Simulation summary

rev-vdW-DF2 run on ordered W₀.₅Mo₀.₅SeTe (P3m1, No. 156), +1.5% biaxial strain in the (0001) plane finished: strain-induced change in total energy = 5.352 meV atom⁻¹, half-trace of the in-plane stress tensor (compression negative) = 2.546 GPa
PW91 run on CaMnBi2 (P4/nmm) finished: net magnetization = 0.00 μ_B/atom
rVV10 run on LaO₆Pb₂Ta (Pmm2, No. 25) finished: cell volume per atom = 17.7 Å³ per atom
DFT (PBEsol) run on CaO₆PbTi₂ (P4/mmm, No. 123) finished: cell volume per atom = 11.7 Å³ per atom
DFT (PBE) run on Cd2TiGeO6 (R3), +2% biaxial strain in the (0001) plane, other dimensions held finished: strain-induced change in total energy = 11.24 meV atom⁻¹, half-trace of the in-plane stress tensor (compression negative) = 7.432 GPa
rigid-ion Morse (force field) run on NiO (P4₂/mmc, No. 131), -1% uniaxial strain along [100] finished: strain-induced change in total energy = 0.989 meV atom⁻¹, σ (uniaxial, tension positive) = -2.704 GPa
LAK run on Sn2O3 (P21/c) finished: orientationally averaged effective hole mass (harmonic average) = 1.415 m_e
PET-OMat-S (machine-learned potential) run on ordered Sn₀.₅Ge₀.₅Se₀.₅Te₀.₅ (P4/mmm, No. 123) finished: lowest zone-center optical phonon frequency (negative if imaginary) = -123.0 cm-1
DFT (LDA) run on Se₄SnTi, freestanding sheet, +2.4% biaxial strain in its plane (remark: doubtful) finished: DOS within ~0.2 eV of EF = 0.225 states/eV per atom
DFT (r2SCAN) run on GeO₈Si₂Ti (P3m1, No. 156), at 5 GPa finished: cell volume per atom = 18.8 Å³ per atom
MACE-MPA-0+D3(BJ) (machine-learned potential) run on Cd3HgS4 (P3m1), +2% uniaxial strain along [11-20], other dimensions held finished: strain-induced change in total energy = 2.252 meV atom⁻¹, σ (uniaxial, tension positive) = 1.406 GPa
DFT (LDA) run on Br₂Cr (P1̄, No. 2) finished: net magnetization = 0.00 μ_B/atom
vdW-DF-cx run on NiPdSn₈ (C222, No. 21) finished: cell volume per atom = 23.7 Å³ per atom
DFT (r2SCAN) run on ordered Zr₀.₅Ti₀.₅MoSi₂ (Pmm2, No. 25) finished: formation energy from the elements = -0.30 eV per atom
GW (G0W0 from PBE) run on rocksalt CaS (Fm3̄m, No. 225) finished: calculated direct band gap = 5.023 eV; vs observed: smallest direct gap 5.3 eV
DFT (r2SCAN) run on BiPbSbTe₄ (I4̄m2, No. 119), at 1 GPa finished: a-axis length = 6.250 Å, c lattice constant = 12.56 Å, crystallographic density Dx = 7.094 g cm⁻³, ⟨dNN⟩ = 3.092 Å, smallest first-neighbour distance of tellurium = 3.083 Å, d_max from Te to its first coordination shell = 3.191 Å
SevenNet-l3i5+D3(BJ) (machine-learned potential) run on ordered Sc₀.₈Al₀.₂N (I4/mmm, No. 139), +1% uniaxial strain along [100] finished: cell volume per atom = 10.8 Å³ per atom
DFT (PBEsol) run on NbO₈RuV₂ (Cm, No. 8), +2.25% uniaxial strain along [001], other dimensions held finished: DOS within ~0.4 eV of EF = 0.350 states/eV per atom, spin polarization near the Fermi level = 42.09 %, largest atomic spin magnetic moment = 0.767 Bohr magnetons, strain-induced change in total energy = 3.920 meV atom⁻¹, σ (uniaxial, tension positive) = 5.057 GPa
rev-vdW-DF2 run on HfSeTe (P-6m2), -0.5% biaxial strain in the (0001) plane (remark: doubtful) finished: DOS within ~0.2 eV of EF = 0.354 states/eV per atom
PET-OMat-S (machine-learned potential) run on ordered HgS₀.₅Te₀.₃₇₅Se₀.₁₂₅ (P3m1, No. 156) finished: elastic modulus C44 = 10.89 GPa
DFT (PBEsol) run on KLaO₆Ru₂ (P4/mmm, No. 123) finished: a-axis length = 3.950 Å, c lattice constant = 7.640 Å, crystallographic density Dx = 6.635 g cm⁻³, ⟨dNN⟩ = 2.091 Å
PET-OMat-S (machine-learned potential) run on C₂InLu₆Zn (P4/mmm, No. 123) finished: cell volume per atom = 21.6 Å³ per atom
PET-OMAD-S (machine-learned potential) run on ordered Ta₀.₂₅Nb₀.₇₅C (P6̄m2, No. 187) finished: shear modulus (VRH average) = 77.07 GPa, E_VRH = 208.3 GPa
PET-OMAD-S (machine-learned potential) run on ordered InP₀.₅Sb₀.₅ (P3m1, No. 156) finished: shear modulus (VRH average) = 20.45 GPa, E_VRH = 53.98 GPa, elastic modulus C11 = 78.15 GPa, elastic modulus C12 = 39.46 GPa, elastic modulus C13 = 28.85 GPa, elastic modulus C33 = 99.54 GPa